Calculated properties

| Formula | Symmetry | Case | Functional | Result |
|---|---|---|---|---|
| Li2 Te3 Th1 | R-3, #148 | H_i defect | r2SCAN+rVV10, against HSE06's band edges | donor depth below E_c 1.16 eV; acceptor level of interstitial hydrogen above the valence-band maximum 0.80 eV; depth of the deepest CTL from the closest band edge 0.80 eV |
| Lu2 Te3 | R-3, #148 | H_i defect | r2SCAN+rVV10, against HSE06's band edges | donor depth below E_c 0.97 eV; acceptor level of interstitial hydrogen above the valence-band maximum 0.52 eV; depth of the deepest CTL from the closest band edge 0.52 eV |
| K1 O5 Tl3 U1 | Cm, #8 | N_O defect | r2SCAN, against HSE06's band edges | donor depth below E_c 2.30 eV; dopant acceptor ionization energy E_A − E_V 0.73 eV; depth of the deepest CTL from the closest band edge 0.73 eV |
| CsCaBi | P4/nmm | interstitial H | r2SCAN+rVV10, against HSE06's band edges | donor depth below E_c 0.84 eV; acceptor level of interstitial hydrogen above the valence-band maximum 0.94 eV; depth of the deepest CTL from the closest band edge 0.81 eV |